First-principles data

Formula; Space group; Case; Theory; Remark; Result
LiTbS2; R-3m; -; r2SCAN meta-GGA; 4f moments left out; magnetic moment 0.00 μB/atom
Ti5Si2C3; R-3m; dilute F solute; r2SCAN meta-GGA; -; "E_sol(F_C) -2.56 eV; ΔH_sol(F on C site) at saturation 2.00 eV; F_C defect relaxation volume ΔV_rel 0.7 Å3"